First-principles data

Within r²SCAN+rVV10, Pd$_{2}$Te$_{3}$S [P2$_{1}$, monoclinic] is found to have a formation energy of -0.3 eV per atom.
AcSCl [R$\bar{3}$m, rhombohedral] was studied in r²SCAN+rVV10, where its formation energy equals -2.7 eV per atom.
Within r²SCAN, Tl$_{4}$Sr$_{3}$O$_{5}$ [C2/m, monoclinic] is found to have a formation energy of -1.8 eV per atom.
Within r²SCAN, Mn$_{2}$Ni$_{3}$Al$_{5}$ [C2/m, monoclinic] is found to have a formation energy of -0.5 eV per atom.
CrW6Mo7Te28 [P-6] was studied in r²SCAN+rVV10, where its formation energy equals -0.2 eV per atom.
Ta$_{3}$NbC [C2/m, monoclinic] was studied in r²SCAN, where its formation energy equals -0.3 eV per atom.
Within r²SCAN, NbTcTe [F-43m] is found to have a formation energy of -0.2 eV per atom.
Within r²SCAN, Li$_{3}$Cu$_{4}$O$_{8}$ [P$\bar{1}$, triclinic] is found to have a formation energy of -1.0 eV per atom.